Calculated properties

When an O atom (bonded to 2 In, 1 Ga and 1 Zn at 1.87 to 2.43 Å) in amorphous InGaZnO4 of low density (5.53 g/cm³) (defect-free, quenched sample 4) is calculated with LAK on r2SCAN geometries (remark: such values missed their lab check; a learned potential made the glass), the quadrupole coupling C_Q of ¹⁷O is -2.59 MHz.